Computed values

GaAs (space group F-43m, No. 216), Ge on As's site at the Ga core of the perfect 60° dislocation, Burgers vector 1/2⟨110⟩, line along ⟨110⟩, glide plane (111), core structure: glide set, with a 5/7 ring and a single period, one defect per 16.0 Å of line by r²SCAN -> distance from Ge to its nearest atom (in the bulk, charge -1) 2.40 Å, Löwdin charge of Ge (in the bulk, charge -1) -0.16 e